Computed values

## MgSbTe3 in R3m
DFT (r2SCAN) results
total magnetic moment per atom: 0.0 Bohr magnetons per atom

## scandium telluride Sc₁₁Te₁₆ in C2/m, #12
r2SCAN+rVV10 results
density ρ: 5.29 g/cm3
decomposition energy ΔEd (compound minus competing phases): 30 meV/atom
energy of cohesion: 4.62 eV atom⁻¹
Fermi-level density of states: 0.18 per eV per atom

## strontium bismuth oxide Sr₂Bi₂O₅ in P-3, #147
r2SCAN+rVV10 results
E_f: -2.1 eV atom⁻¹

## lanthanum iridium iodide La₂IrI₂ in P-3m1, #164, (0001) facet, slab: large
RPBE results
Ead of H using RPBE: -0.19 eV
ΔE_CO* (RPBE): -0.01 eV
relative adsorption energy Ead(H) − Ead(CO) at the RPBE level: -0.18 eV

## PtIn₁₄Ge₆S₂₈(0 1 0) slab in P-1, #2
DFT (r2SCAN) results
ionization potential (IP): 5.3 eV

## rubidium gadolinium scandium oxide Rb₅Gd₂Sc₃O₁₀ in C2/m, #12, (1 5 1) facet
r2SCAN+rVV10 results
E_surf: 0.6 J/m^2

## Cs4BaCaH8 in Cmmm
an estimate of Ce³⁺'s light (r2SCAN+U ΔSCF and a learned potential's force constants, scaled to measurement) results
estimated Ce³⁺ 5d–4f photoluminescence (PL) energy: 1.82 eV

## hafnium zirconium oxide HfZrO₄ in P2₁/c, #14
DFT (r2SCAN) results
E_f: -3.7 eV atom⁻¹

## SiS2 in P42/nmc, (001) surface
DFT (PBEsol) results
E_surf: 0.0 J/m^2

## Y-Nb-Mo-Al compound YNbMoAl₄ in I-4m2, #119
DFT (r2SCAN) results
density ρ: 5.13 g/cm3
energy of cohesion: 4.82 eV atom⁻¹
Fermi-level density of states: 0.366 per eV per atom

## Cu3Te in R-3m, (0001) surface
DFT (r2SCAN) results
work function φ: 4.8 eV

## cobalt zinc germanide Co₉ZnGe₂ in P6₃/mmc, #194
DFT (r2SCAN) results
cell volume per atom: 11 Å³/atom